Simulation summary

r²SCAN predicts that F₆KrSiTl₂ (space group I4/mmm) has a net moment of 0.0 μB/atom.

r²SCAN predicts that Mn₂O₈V₃ (space group R3̄m) (remark: the magnetic order is undecided) has a net moment of 0.0 μB/atom.

r²SCAN+U gives CdO₁₀P₂V₂ (space group Fdd2) (remark: the magnetic order is undecided) a net moment of 0.1 μB/atom.

PBE0 predicts that cubic F₆InKRb₂ has a net moment of 0.0 μB/atom.